{"formula": "Mg5Al", "sg": "#1", "xc": "DFT-r2SCAN", "mean Bader charge (Al) [e]": -2.51}
{"formula": "L10 PdZn", "sg": "P4/mmm", "xc": "DFT-r2SCAN", "interband ε2 (0.5 eV)": 33, "interband ε2 (0.75 eV)": 18, "interband ε2 (1 eV)": 11, "interband ε2 (1.25 eV)": 8.2, "interband ε2 (1.5 eV)": 7.4, "interband ε2 (2 eV)": 7.9}
{"formula": "scheelite-type LiBiF4", "xc": "DFT-r2SCAN", "distance to the next valence band [eV]": 0.91}
{"formula": "calcium fluoroberyllate", "sg": "#141", "xc": "DFT-r2SCAN", "quadrupole coupling size (Be) [MHz]": 0.066, "highest NQR line (Be) [MHz]": 0.033, "field gradient Vzz (F) [×10²¹ V/m²]": 6.23, "field gradient's asymmetry (F)": 0.38}
{"formula": "CaMn2Ge2", "sg": "I4/mmm", "xc": "r²SCAN+SOC", "magnetic anisotropy constant [MJ/m³]": 0.67, "magnetic anisotropy energy [meV per magnetic atom]": 0.20}
{"formula": "MgAgAs-type TiPtGe", "xc": "DFT-r2SCAN", "gap slope with pressure [meV/GPa]": 5.1, "calculated gap slope with log volume [eV]": -0.85, "calculated least direct gap slope with log volume [eV]": -2.39, "hydrostatic bulk modulus [GPa]": 167}
{"formula": "La4Rh2Au5", "sg": "#10", "xc": "DFT-r2SCAN", "interband ε2 (0.5 eV)": 68, "interband ε2 (0.75 eV)": 40, "interband ε2 (1 eV)": 32, "interband ε2 (1.25 eV)": 26, "interband ε2 (1.5 eV)": 21, "interband ε2 (2 eV)": 16}
{"formula": "LiTi3S6", "sg": "#164", "xc": "r²SCAN+rVV10", "states at the Fermi level per eV per atom of its element (Ti 3d)": 0.95, "states at the Fermi level per eV per atom of its element (S 3p)": 0.10}